compound  symmetry  system  theory  result
CoPt2Al4  R-3m  +2.4% biaxial strain in the (0001) plane  DFT-LDA  density of states within about 0.2 eV of the Fermi level 0.206 states/eV per atom
TaAl3 intermetallic  P4/mmm  -  HSE06 hybrid DFT  density of states within about 0.2 eV of the Fermi level 0.281 states/eV per atom; mean Fermi velocity 8.876 10⁵ m/s